First-principles data

We ran DFT-PBEsol on TiMoC₂ [R-3m, No. 166] and found that its cell volume per atom is 10.0 Å³ per atom.